Computed values

| crystal | space group | case | experiment | method | remark | result |
|---|---|---|---|---|---|---|
| RbLiPbF6 | P312, No. 149 | - | - | r2SCANh | - | calculated band gap 5.47 eV |
| LiZrPtGa | F-43m, No. 216 | - | - | DFT-LDA | - | volume 15.0 Å³/atom |
| Sr2SnBi2 | Immm, No. 71 | - | - | HSE | - | density of states within about 0.2 eV of the Fermi level 0.321 states/eV per atom |
| Cu2CdSnTe4 | Aem2, No. 39 | - | - | DFT-LDA | - | density of states within about 0.4 eV of the Fermi level 0.336 states/eV per atom |
| BaMn2F6 | P-31m, No. 162 | spin spiral, turn angle 120° | - | GGA-PBEsol | - | largest spin moment on one atom 4.550 μB; energy relative to the parallel start -0.754 meV per Mn atom |
| TiRh2Al | Fm-3m, No. 225 | - | - | rVV10 | - | volume 14.5 Å³/atom |
| tetrataenite (NiFe) | - | - | - | CHGNet 0.3.0 (machine-learned potential) | without LO-TO splitting | top optical phonon 155 cm-1 |
| Sr3Mg3In2Ga | P-62m, No. 189 | in the unit cell of Ca3Mg3In2Ga | - | DFT-LDA | doubtful | density of states within about 0.2 eV of the Fermi level 0.604 states/eV per atom |
| β-Mn-type Mo3Al2C | - | uniaxial [111] strain of -0.8% | - | r²SCAN | - | density of states within about 0.4 eV of the Fermi level 0.623 states/eV per atom; energy relative to the unstrained cell 0.693 meV/atom; uniaxial stress, positive in tension -2.201 GPa |
| HfRh4In2Si | P4/mmm, No. 123 | - | - | r²SCAN | - | energy of formation -0.65 eV/atom |
| Mg4Zn2S3Te3 | P3m1, No. 156 | - | - | PET-OMat-S+D3(BJ) (machine-learned potential) | without LO-TO splitting | top optical phonon 377 cm-1 |
| CrIr3 | Pm-3m, No. 221 | - | - | PBEsol+DMFT | - | largest lasting moment of a d shell in the paramagnet 1.117 μB; largest instantaneous moment of a d shell 2.322 μB; mass enhancement of the quasiparticles 1.827 |
| CaPtPd2 | P4/mmm, No. 123 | - | - | GGA-PBEsol | - | elastic Debye temperature 279.5 K |
| Sn8GePb7 | P-4 | - | - | PET-MAD-S 1.6 (machine-learned potential) | - | volume 37.3 Å³/atom |
| Cd3Be2STe4 | Cm | +1.5% shear strain between [010] and [100] | - | HSE | - | mean electron mass 0.17 m_e |
| SnCdSeTe | Pmmm | at 2 GPa | - | r²SCAN | - | volume 26.7 Å³/atom |
| Bi3InS6 | R-3m, No. 166 | R-3m ordered phase, 0% dissimilar pairs | - | r2SCAN+D3(BJ) | - | energy relative to the R3m order 6.453 meV/atom |
| Pt5S8Se2 | P-3m1 | +2% uniaxial strain along [1-100] | - | HSE06+D3 | - | lattice constant a 3.613 Å; lattice constant c 25.63 Å; density 8.065 g/cm³; mean distance to the nearest neighbour 2.398 Å; shortest distance from Pt to its first shell of neighbours 2.379 Å; longest distance from Pt to its first shell of neighbours 2.479 Å |
| Li3GaN2 | Ia-3, No. 206 | (110) biaxial strain, ε = -1% | unstrained Li3GaN2 (Li3AlN2 type, Ia-3): optical gap = 4.15 eV (298 K, optical absorbance and photoacoustic) | DD-RSH-CAM+SOC | - | calculated smallest direct gap 4.537 eV |
| Ni7AuIn4 | P-6m2 | - | - | vdW-DF3-opt1 | - | density of states within about 0.4 eV of the Fermi level 0.723 states/eV per atom |
| InAl2P2Sb | Imm2, No. 44 | - | - | HSE | - | lattice constant a 4.100 Å; lattice constant b 4.141 Å; lattice constant c 17.50 Å; density 3.940 g/cm³; mean distance to the nearest neighbour 2.473 Å |
| Zr4B3C | Pm-3m, No. 221 | - | - | RPA@r2SCAN | - | energy of formation -0.55 eV/atom |
| SrGeS2O8 | R-3m, No. 166 | - | - | HSE | - | calculated band gap 5.17 eV |
| CSe2 | Cmce, No. 64 | external pressure of 3 GPa | - | r2SCAN+D3(BJ) | - | mean electron mass 0.72 m_e |